CHGNet 0.3.0 (machine-learned potential) run on K3NaH4 (Pm-3m) finished: volume = 21.4 Å³/atom
DFT (PBEsol) run on GaPt2Sc3 (Immm) finished: volume = 18.3 Å³/atom
DFT (PBEsol) run on Sn4ZnNi2 (C2/m) finished: volume = 19.2 Å³/atom
SevenNet-0 (machine-learned potential) run on SnGeSi2O8 (P1) finished: volume = 17.2 Å³/atom
SOGGA run on ZrSe (P4/nmm) finished: volume = 19.4 Å³/atom
r2SCAN meta-GGA run on ordered ScMnSi0.5Ge0.5 (Pmn2_1) (remark: not the ground state) finished: volume = 17.2 Å³/atom
PET-OMat-S (machine-learned potential) run on Bi2Ni2TiMg (I-42d) finished: volume = 19.4 Å³/atom
DFT (PBEsol) run on GaAlNiCoIr2Hf2 (I2_12_12_1) finished: volume = 14.6 Å³/atom
LAK run on PbRhTiLi (F-43m) finished: volume = 16.7 Å³/atom
r2SCAN meta-GGA run on Au4Pt4Zr (I4/mmm) finished: volume = 16.7 Å³/atom
MEAM (force field) run on Co5Fe3 (I4/mmm) (remark: doubtful: it relaxed to a cell whose proportions differ from the given one's by over 8%) finished: volume = 11.5 Å³/atom
BEEF-vdW run on Ir2TaZr5 (P-4m2) finished: volume = 19.5 Å³/atom
HSE06 hybrid DFT run on ZnNiBaGe2 (F222) finished: volume = 20.3 Å³/atom
MS-B86bl run on NbB2 (P6_3/mmc) finished: volume = 9.9 Å³/atom
DFT (PBEsol) run on ordered Cu2ZnSi0.5Ge0.5Se3Te (Pm) finished: volume = 22.3 Å³/atom
DFT (PBEsol) run on Rh2SmGe2 (I4/mmm) finished: volume = 17.7 Å³/atom